Within MS2, Au2CuSn (space group P4mm) is found to have a calculated band gap of 0.00 eV. Within PBE, the (11-20) facet of boron phosphide (space group R-3m) (film 4.8 angstroms in thickness) is found to have a calculated band gap of 0.00 eV. As measured, bulk BP (zinc blende, F-43m) has a band gap of 2.0 eV. PbO (space group Pmn21) was studied in HSE06@PBE, where its calculated band gap equals 2.60 eV. Experiment gives PbO (phase not stated) a band gap of 2.8 eV. Within HSE06@PBE, the (311) surface of CaF2 (space group Fm-3m) (9.7 Å film) is found to have a calculated band gap of 7.92 eV. Measurements on bulk CaF2 (Fm-3m) find a band gap of 12.0 eV (approximate value).